Computed values

With DFT-PBEsol, we obtain for Ni hopping between interstitial positions in wurtzite AlN [P6$_3$mc] (path: the lowest for long-range travel within one plane, charge +2) (remark: the supercell may bias an open shell's anisotropy; not checked against measurements) a slope of the migration barrier with tensile biaxial strain in the (001) plane of 36 meV/%, a slope of the migration barrier with tensile strain under uniaxial stress along [100] (minimum over orientations) of 9 meV/% and a slope of the migration barrier with tensile strain under uniaxial stress along [100] (maximum over orientations) of 21 meV/%.